DFT results

Calculations on an O atom (bonded to 3 Ga; 2.73 Å from the defect) at an O vacancy with one H 2.1 Å away (charge -1; as H on metal; the missing O was bonded to 3 Ga; the metals nearest to the vacant site are Ga at 1.5 Å, Ga at 1.6 Å, Ga at 2.1 Å, Ga at 3.2 Å and Zn at 3.3 Å) in amorphous gallium-zinc oxide (5:1 Ga:Zn) with HSE06 on r²SCAN geometries (remark: such values missed their lab check; a learned potential made the glass; metals trap two of the electrons; the sign means little, as η is near 1) yield a ¹⁷O quadrupolar coupling constant C_Q of 5.63 MHz. With rev-vdW-DF2, we obtain for the reaction MoCl5* + Al* → MoCl4* + AlCl* on Mo(321) precovered with 5.4 Al per nm² (1.11 nm² cell) (remark: this method missed its lab check on clean surfaces' barriers; it may split as it lands) an activation energy relative to the separately adsorbed reactants of 0.22 eV. Calculations on O diffusion along the Σ13 (431)[1̄11] symmetric tilt grain boundary in bcc W with r²SCAN (remark: this method missed its lab check) yield a Q along [1̄11] (formation + migration) of 0.89 eV, a Q along [25̄7] (formation + migration) of 1.68 eV, an activation energy difference relative to bulk diffusion, along the easiest direction of 0.72 eV and an effective boundary activation energy with segregation, Qgb + E_seg, minus the bulk activation energy (lowest-Q direction) of -2.35 eV. With r²SCAN+rVV10//rev-vdW-DF2, we obtain for the reaction Hf(NH2)CpCl2* → HfCp(NH)Cl2* + H* on Hf/N-terminated HfN(100) (remark: this method puts whole depositions too far uphill) a surface reaction energy ΔE, each adsorbate in its own cell of -0.27 eV. Calculations on a complex of a C dopant on an O site and a Ca dopant on an Al site in alpha-alumina (defect charge of +1) with r²SCAN yield a QTAIM charge of a single Al atom 2.2 Å away from the defect centre of 2.44 e, a QTAIM charge of a single O atom 2.2 Å away from the defect centre of -1.35 e, a QTAIM charge of a single Al atom 2.4 Å away from the defect centre of 2.44 e, a QTAIM charge of a single O atom 2.5 Å away from the defect centre of -1.64 e, a QTAIM charge of a single Al atom 2.6 Å away from the defect centre of 2.47 e and a QTAIM charge of a single O atom 2.6 Å away from the defect centre of -1.38 e. With RPBE on r²SCAN geometries, we obtain for one impact of a neutral 5 eV Cl atom on WS₂ monolayer (normal incidence, impact line 0.49 Å from a top S atom and 1.42 Å from a W atom 1.6 Å below the top, slab at 0 K, at peak force on the projectile) (remark: not checked against measurements; one trajectory, not a mean) an E_pot relative to the resting slab plus the isolated projectile of 2.86 eV. Calculations on the reaction Ru(PhEt)(chd)(g) + 37/2 O2(g) → Ru(s) + 14 CO2(g) + 9 H2O(g) (PhEt: ethylbenzene, chd: 1,3-cyclohexadiene) with optB88-vdW//rev-vdW-DF2 (remark: this method missed its lab check, putting depositions too far uphill) yield a ΔEel for the reaction of -76.84 eV, a ΔG_rxn (200 °C, each gas at 1 bar) of -78.56 eV, a ΔG_rxn (300 °C, each gas at 1 bar) of -79.01 eV and a ΔG_rxn (400 °C, each gas at 1 bar) of -79.46 eV. Calculations on an O atom (neighbours Ga at 1.81 Å (which has 4 O), Zn at 1.93 Å (4 O), Ga at 1.93 Å (5 O); 3.43 Å from the defect) at an O vacancy (charge +2; the missing O was bonded to 2 Ga and 1 Zn; nearest metals Ga at 1.9 Å, Ga at 2.0 Å, Zn at 2.0 Å, Zn at 3.2 Å and Ga at 3.3 Å) in amorphous gallium-zinc oxide (2:1 Ga:Zn) (1 eV smearing, energy calibration from the experimental ZnO peak position) with r²SCAN with a full core hole (remark: not checked against measurements; a learned potential made the glass; includes a lasting rearrangement of the glass) yield an O K-edge absorption cross section at the 1st of 4 peaks of 1.09 Mb, an absolute height of the 2nd of 4 peaks in the oxygen K-edge absorption spectrum of 0.88 Mb, an absolute height of the 3rd of 4 oxygen K-edge absorption peaks of 0.64 Mb and a peak absorption cross section σ_peak at the oxygen K edge (4th peak out of 4) of 0.41 Mb.